Calculated properties

ZrGe (Cmcm)
functional: SCAN
volume: 18.6 Å³ per atom

In2P2S2Te3Se3 (P1)
functional: SCAN+rVV10
mean electron effective mass: 0.65 electron masses

In₂LiAsTe₂ (I-4m2)
functional: r²SCAN
volume: 31.5 Å³ per atom

GaTi₂N (R-3m), under an applied pressure of 20 GPa
functional: r²SCAN
density of states within about 0.2 eV of the Fermi level: 0.335 states/eV per atom
mean Fermi velocity: 4.073 10⁵ m/s

InRh₂Sc (Fm-3m)
functional: LDA
volume: 15.7 Å³ per atom

Ac₂SH₄ (R-3m)
functional: GGA-PBEsol
remark: without LO-TO splitting
highest zone-center phonon frequency: 1113 cm⁻¹

ordered Cd₀.₆Mg₀.₄S₀.₂Te₀.₈ (R3m)
functional: PET-OMAD-S (machine-learned potential)
bulk modulus: 40 GPa

Ti2ZnGa (I4/mmm)
functional: GGA-PBEsol
resistivity times mean free path, ρλ (mean over directions): 10.26 10⁻¹⁶ Ω m²
resistivity times mean free path, ρλ (in the basal plane): 8.243 10⁻¹⁶ Ω m²
resistivity times mean free path, ρλ (along c): 20.10 10⁻¹⁶ Ω m²
Poisson's ratio (Hill average): 0.299
longitudinal speed of sound in a polycrystal: 5.673 km/s
transverse speed of sound in a polycrystal: 3.040 km/s

V₂Na₂MgBaO₈ (P-3)
functional: PET-OMAD-S (machine-learned potential)
volume: 13.3 Å³ per atom

Y₂ZnO₄ (Fd-3m)
functional: AM05
hole mass (harmonic mean over directions): 1.036 m_e

Si2CGe (P-4m2), -0.5% uniaxial strain along [100]
functional: GGA-PBEsol
volume: 15.0 Å³ per atom

ZrGaN₂ (C2/m)
functional: LDA
density of states within about 0.4 eV of the Fermi level: 0.251 states/eV per atom

Al₄Pd₃Fe (P4/mmm)
functional: r²SCAN
remark: without LO-TO splitting
highest zone-center phonon frequency: 412 cm⁻¹

MgIn2TiO6 (R3)
functional: GGA-PBEsol
bulk modulus: 156 GPa

GeSb₂Se₂Te₂ (R-3m), biaxial ε_∥ = +2%, (10-10) plane
functional: r²SCAN
lowest optical phonon at the zone centre (negative if imaginary): -69.68 cm⁻¹

SrCd2N2 (P-3m1)
functional: GGA-PBEsol
bulk modulus: 99 GPa